{"compound": "BaAlAu2Zn", "space_group": "I-4m2", "method": "MACE-MPA-0 (machine-learned potential)", "volume [A^3/atom]": 24}